Calculated properties

orthorhombic RuIr$_3$Ga$_4$ [Pmmm]
functional: r2SCAN meta-GGA
Drude plasma frequency: 5.52 eV
RMS Fermi velocity: 9.77 ×10⁵ m/s
product of resistivity and mean free path: 16.5 ×10⁻¹⁶ Ω m²
smallest intraband plasma frequency: 5.35 eV
ω$_p$,max: 5.64 eV
best-axis ρλ: 16.0 ×10⁻¹⁶ Ω m²

cubic AgMn$_2$Se$_4$ [Fd-3m]
functional: r2SCAN meta-GGA
Drude plasma frequency: 2.23 eV
RMS Fermi velocity: 3.31 ×10⁵ m/s
product of resistivity and mean free path: 36.5 ×10⁻¹⁶ Ω m²
current spin polarisation P: 100 %

monoclinic Ca$_2$Ru$_2$Ga$_3$ [C2/m]
functional: r2SCAN meta-GGA
Drude plasma frequency: 3.34 eV
RMS Fermi velocity: 4.09 ×10⁵ m/s
product of resistivity and mean free path: 19.7 ×10⁻¹⁶ Ω m²
smallest intraband plasma frequency: 2.14 eV
ω$_p$,max: 4.49 eV
best-axis ρλ: 12.2 ×10⁻¹⁶ Ω m²

Mg3Ni2Al [Fd-3m]
functional: r2SCAN meta-GGA
Drude plasma frequency: 4.38 eV
RMS Fermi velocity: 5.44 ×10⁵ m/s
product of resistivity and mean free path: 14.6 ×10⁻¹⁶ Ω m²

tetragonal MnNi$_6$Ge [P4/mmm]
functional: r2SCAN meta-GGA
Drude plasma frequency: 4.56 eV
RMS Fermi velocity: 4.04 ×10⁵ m/s
product of resistivity and mean free path: 11.1 ×10⁻¹⁶ Ω m²
smallest intraband plasma frequency: 4.53 eV
ω$_p$,max: 4.58 eV
best-axis ρλ: 11.1 ×10⁻¹⁶ Ω m²

NbW6Mo3 [P21/m]
functional: r2SCAN meta-GGA
Drude plasma frequency: 6.71 eV
RMS Fermi velocity: 8.34 ×10⁵ m/s
product of resistivity and mean free path: 9.56 ×10⁻¹⁶ Ω m²
smallest intraband plasma frequency: 6.56 eV
ω$_p$,max: 6.84 eV
best-axis ρλ: 9.41 ×10⁻¹⁶ Ω m²

orthorhombic YRuIn$_2$ [Cmcm]
functional: r2SCAN meta-GGA
Drude plasma frequency: 3.88 eV
RMS Fermi velocity: 5.38 ×10⁵ m/s
product of resistivity and mean free path: 18.0 ×10⁻¹⁶ Ω m²
smallest intraband plasma frequency: 3.35 eV
ω$_p$,max: 4.64 eV
best-axis ρλ: 12.7 ×10⁻¹⁶ Ω m²

monoclinic Sr$_4$Ca$_8$Mg [C2/m]
functional: r2SCAN meta-GGA
Drude plasma frequency: 2.71 eV
RMS Fermi velocity: 3.44 ×10⁵ m/s
product of resistivity and mean free path: 25.0 ×10⁻¹⁶ Ω m²
smallest intraband plasma frequency: 2.57 eV
ω$_p$,max: 2.80 eV
best-axis ρλ: 22.9 ×10⁻¹⁶ Ω m²

cubic AuMn3N [Pm-3m]
functional: r2SCAN meta-GGA
Drude plasma frequency: 3.23 eV
RMS Fermi velocity: 4.34 ×10⁵ m/s
product of resistivity and mean free path: 23.1 ×10⁻¹⁶ Ω m²
current spin polarisation P: 35 %

monoclinic SrCu$_2$In$_2$ [C2/m]
functional: r2SCAN meta-GGA
Drude plasma frequency: 5.30 eV
RMS Fermi velocity: 6.68 ×10⁵ m/s
product of resistivity and mean free path: 12.9 ×10⁻¹⁶ Ω m²
smallest intraband plasma frequency: 4.68 eV
ω$_p$,max: 5.67 eV
best-axis ρλ: 11.9 ×10⁻¹⁶ Ω m²

orthorhombic YZr$_3$ [Pmmn]
functional: r2SCAN meta-GGA
Drude plasma frequency: 3.03 eV
RMS Fermi velocity: 3.62 ×10⁵ m/s
product of resistivity and mean free path: 21.0 ×10⁻¹⁶ Ω m²
smallest intraband plasma frequency: 2.51 eV
ω$_p$,max: 3.27 eV
best-axis ρλ: 18.4 ×10⁻¹⁶ Ω m²

Y4CoB14 [P4/mnc]
functional: r2SCAN meta-GGA
Drude plasma frequency: 2.84 eV
RMS Fermi velocity: 3.57 ×10⁵ m/s
product of resistivity and mean free path: 23.5 ×10⁻¹⁶ Ω m²
smallest intraband plasma frequency: 2.70 eV
ω$_p$,max: 3.09 eV
best-axis ρλ: 18.6 ×10⁻¹⁶ Ω m²

hexagonal MgZrAu [P-62m]
functional: r2SCAN meta-GGA
Drude plasma frequency: 3.03 eV
RMS Fermi velocity: 2.79 ×10⁵ m/s
product of resistivity and mean free path: 18.0 ×10⁻¹⁶ Ω m²
smallest intraband plasma frequency: 2.06 eV
ω$_p$,max: 4.37 eV
best-axis ρλ: 10.3 ×10⁻¹⁶ Ω m²

tetragonal BaMgAgSb$_2$ [I-4m2]
functional: r2SCAN+rVV10
Drude plasma frequency: 3.29 eV
RMS Fermi velocity: 5.67 ×10⁵ m/s
product of resistivity and mean free path: 27.8 ×10⁻¹⁶ Ω m²
smallest intraband plasma frequency: 2.54 eV
ω$_p$,max: 4.42 eV
best-axis ρλ: 16.8 ×10⁻¹⁶ Ω m²

monoclinic FePd$_2$Pt$_8$ [C2/m]
functional: r2SCAN meta-GGA
Drude plasma frequency: 4.03 eV
RMS Fermi velocity: 3.02 ×10⁵ m/s
product of resistivity and mean free path: 11.1 ×10⁻¹⁶ Ω m²
smallest intraband plasma frequency: 3.81 eV
ω$_p$,max: 4.23 eV
best-axis ρλ: 10.7 ×10⁻¹⁶ Ω m²

tetragonal Ti$_5$Ni$_4$Zn [P4/mmm]
functional: r2SCAN meta-GGA
Drude plasma frequency: 4.07 eV
RMS Fermi velocity: 3.27 ×10⁵ m/s
product of resistivity and mean free path: 10.6 ×10⁻¹⁶ Ω m²
smallest intraband plasma frequency: 2.01 eV
ω$_p$,max: 4.78 eV
best-axis ρλ: 7.74 ×10⁻¹⁶ Ω m²